First-principles data

Si₃N₄ (silicon nitride), lattice N atom given an initial recoil energy, β-Si3N4 structure, on a threefold axis, bonded to 3 Si, 182-atom cell at 0 K, kicked along [-0.81 1 -0.19 -0.42], 18° from pointing at a bonded neighbour, on a line that passes 0.6 Å from the Si atom 1.6 Å ahead, one trajectory after a recoil of 32.6 eV; r2SCAN molecular dynamics; potential energy relative to the perfect crystal at 2.66 fs: 9.19 eV; potential energy relative to the perfect crystal at 3.75 fs: 17.52 eV; potential energy relative to the perfect crystal at 5.68 fs: 14.48 eV; potential energy relative to the perfect crystal at 8.24 fs: 6.91 eV; potential energy relative to the perfect crystal at 11.95 fs: 13.29 eV; potential energy relative to the perfect crystal at 17.44 fs: 15.14 eV
Al₂O₃ (alumina), lattice O atom given an initial recoil energy, corundum lattice, 190-atom box at 0 K, 56.3 eV transferred to an atom with 4 bonds to Al, knock-on direction roughly 3° from [101̄0], 39° from heading straight at a bonded atom, O atom 2.9 Å ahead lying 0.2 Å off the initial line of flight, single simulation; r2SCAN molecular dynamics; potential energy relative to the perfect crystal at 312.95 fs: 20.68 eV